DFT results

When cubic HgRh₂Se₄ in Fd3̄m is calculated with HSE06, the calculated band gap Eg is 0.97 eV. When trigonal BiCdSbO₆ in P312 is calculated with HSE06, the calculated band gap Eg is 2.21 eV.